Computed values

Within PBE, In4P2AsSb (Cm) is found to have a formation energy from the elements of -0.19 eV/atom.

Pb5SnGe6Si8 (Pm) was studied in PBE, where its formation energy from the elements equals 0.29 eV/atom.